SevenNet-0 (machine-learned potential) run on hexagonal CaRu2Ni3 in P6/mmm finished: shear modulus (Hill average) = 44.84 GPa, Young's modulus (Hill average) = 120.8 GPa, elastic constant C11 = 172.5 GPa, elastic constant C12 = 109.3 GPa, elastic constant C13 = 95.58 GPa, elastic constant C33 = 246.2 GPa
PET-OMAD-S (machine-learned potential) run on monoclinic Sb2As5P5 in Pc, 2 + 2 superlattice finished: shear modulus (Hill average) = 22.52 GPa, Young's modulus (Hill average) = 54.78 GPa, Poisson's ratio (Hill average) = 0.216, longitudinal speed of sound in a polycrystal = 3.523 km/s, transverse speed of sound in a polycrystal = 2.120 km/s, elastic Debye temperature = 251.6 K
PET-OMat-S (machine-learned potential) run on rhombohedral TaCoNiAl in R-3m, 2 + 2 superlattice finished: shear modulus (Hill average) = 53.98 GPa, Young's modulus (Hill average) = 148.2 GPa, Poisson's ratio (Hill average) = 0.373, longitudinal speed of sound in a polycrystal = 5.114 km/s, transverse speed of sound in a polycrystal = 2.300 km/s, elastic Debye temperature = 326.4 K
PET-OMat-S (machine-learned potential) run on RhPt2AlGa in Cmmm, 1 + 1 superlattice finished: shear modulus (Hill average) = 41.65 GPa, Young's modulus (Hill average) = 115.8 GPa, Poisson's ratio (Hill average) = 0.390, longitudinal speed of sound in a polycrystal = 4.201 km/s, transverse speed of sound in a polycrystal = 1.787 km/s, elastic Debye temperature = 243.8 K